Q: What does r2SCAN meta-GGA give for intermetallic WAgCu (I4mm)?
A: The mean density of states in a window of roughly ±0.2 eV centred on EF is 0.538 states/eV per atom and the average electron speed at the Fermi level is 5.361 10⁵ m/s.

Q: What does rev-vdW-DF2 give for an isolated sheet of VSnSSe3 (Pm) (layer number N = 1)?
A: The mean density of states in a window of roughly ±0.2 eV centred on EF is 0.604 states/eV per atom, the spin polarization P close to the Fermi level is 62.33 % and the largest local magnetic moment (spin contribution) is 1.002 μ_B.

Task: estimate the HSE06 hybrid DFT result for Hf4BiAsP2(11-20) (P-6m2) (5.6 Å thick film).
Answer: mean density of states in a window of roughly ±0.2 eV centred on EF 0.216 states/eV per atom

Task: estimate the HSE06 hybrid DFT result for intermetallic MgSc5Pt4(1 1 0) (P4/mmm) (9.4 Å thick film) (remark: doubtful).
Answer: mean density of states in a window of roughly ±0.2 eV centred on EF 0.474 states/eV per atom

Q: What does r2SCAN meta-GGA give for a (001) surface slab of intermetallic Pd2Au4In3 (film thickness ~8 Å, plane indexed on the ordered lattice, Ag replacing the outermost In atoms)?
A: The mean density of states in a window of roughly ±0.2 eV centred on EF is 0.353 states/eV per atom.

Q: What does HSE12 give for the (1 0 0) facet of CaPt2AlSi (calcium platinum aluminum silicide) (P4/nmm) (4.1 Å thick film) (remark: doubtful)?
A: The mean density of states in a window of roughly ±0.2 eV centred on EF is 0.287 states/eV per atom.

Task: estimate the GGA-PBEsol result for Nb2W (I4/mmm).
Answer: mean density of states in a window of roughly ±0.2 eV centred on EF 0.927 states/eV per atom and average electron speed at the Fermi level 5.546 10⁵ m/s

Task: estimate the HSE12 result for intermetallic Fe3Ga2 (R-3m) (remark: doubtful: the cells may be in different spin or electronic states, so their differences needn't come from the stated change).
Answer: mean density of states in a window of roughly ±0.2 eV centred on EF 0.193 states/eV per atom, spin polarization P close to the Fermi level -13.37 % and largest local magnetic moment (spin contribution) 2.979 μ_B

Task: estimate the GGA-PBEsol result for intermetallic Co3PdNi2(1 1 0) (P4/mmm) (7.1 Å thick film).
Answer: mean density of states in a window of roughly ±0.2 eV centred on EF 1.379 states/eV per atom, spin polarization P close to the Fermi level -78.85 % and largest local magnetic moment (spin contribution) 1.978 μ_B

Task: estimate the GGA-PBEsol result for intermetallic Ti2TaIr (P4/mmm).
Answer: mean density of states in a window of roughly ±0.2 eV centred on EF 0.899 states/eV per atom, average electron speed at the Fermi level 3.665 10⁵ m/s, modulus of rigidity (Hill average) 59.09 GPa, VRH Young's modulus 161.0 GPa, elastic stiffness coefficient c11 243.8 GPa and elastic stiffness coefficient c12 219.1 GPa

Task: estimate the r2SCAN meta-GGA result for the (010) surface of WMoIrAg (Pmm2) (15.7 Å film).
Answer: mean density of states in a window of roughly ±0.2 eV centred on EF 0.762 states/eV per atom

Q: What does HSE06 hybrid DFT give for intermetallic HfV2Ga4 (I4/mmm)?
A: The mean density of states in a window of roughly ±0.2 eV centred on EF is 0.261 states/eV per atom.

Task: estimate the GGA-PBEsol result for a (001) film of TaNb2 (about 10 Å thick, with Hf for the outermost Nb) (remark: doubtful).
Answer: mean density of states in a window of roughly ±0.2 eV centred on EF 1.225 states/eV per atom

Task: estimate the r2SCAN meta-GGA result for the (10-10) surface of CrGe (P6/mmm) (5.7 Å film) (remark: doubtful).
Answer: mean density of states in a window of roughly ±0.2 eV centred on EF 0.636 states/eV per atom, spin polarization P close to the Fermi level -1.61 % and largest local magnetic moment (spin contribution) 3.211 μ_B

Q: What does HSE06 hybrid DFT give for the (101) surface of Y3AgZn2 (P4/mmm) (13.4 Å film)?
A: The mean density of states in a window of roughly ±0.2 eV centred on EF is 0.674 states/eV per atom.

Q: What does r2SCAN meta-GGA give for Cd4SnS4Se (R3m)?
A: The mean density of states in a window of roughly ±0.2 eV centred on EF is 0.078 states/eV per atom.

Q: What does HSE12s give for Ti2Ta4Nb (P-1)?
A: The mean density of states in a window of roughly ±0.2 eV centred on EF is 1.059 states/eV per atom.

Task: estimate the HISS result for an isolated sheet of Ta3WSe8 (tantalum tungsten selenide) (Cm) (thickness of 2 layers).
Answer: mean density of states in a window of roughly ±0.2 eV centred on EF 0.309 states/eV per atom

Task: estimate the MS-B86bl result for MnAlSi (manganese aluminum silicide) (P4/nmm).
Answer: mean density of states in a window of roughly ±0.2 eV centred on EF 0.309 states/eV per atom, spin polarization P close to the Fermi level -45.51 % and largest local magnetic moment (spin contribution) 1.779 μ_B

Task: estimate the TM result for intermetallic RuRh2Pt(1 0 0) (I-4m2) (3.8 Å thick film).
Answer: mean density of states in a window of roughly ±0.2 eV centred on EF 1.884 states/eV per atom

Task: estimate the DFT-LDA result for the (0 1 0) facet of VTaO4 (vanadium tantalum oxide) (P2_1/c) (4.7 Å thick film).
Answer: mean density of states in a window of roughly ±0.2 eV centred on EF 0.461 states/eV per atom, spin polarization P close to the Fermi level 100 % and largest local magnetic moment (spin contribution) 1.700 μ_B

Q: What does vdW-DF2 give for the (1 0 1) facet of Ti2Rh4Ni2B (titanium rhodium nickel boride) (I4/mmm) (17.7 Å thick film)?
A: The mean density of states in a window of roughly ±0.2 eV centred on EF is 0.821 states/eV per atom.

Task: estimate the GGA-PBEsol result for the (1 0 0) facet of SmFeO3 (samarium iron oxide) (Pnma) (10.6 Å thick film) (remark: doubtful).
Answer: mean density of states in a window of roughly ±0.2 eV centred on EF 1.800 states/eV per atom, spin polarization P close to the Fermi level 27.97 % and largest local magnetic moment (spin contribution) 5.147 μ_B

Q: What does DFT-LDA give for intermetallic MgZr2Rh (P4mm)?
A: The mean density of states in a window of roughly ±0.2 eV centred on EF is 0.505 states/eV per atom and the average electron speed at the Fermi level is 3.775 10⁵ m/s.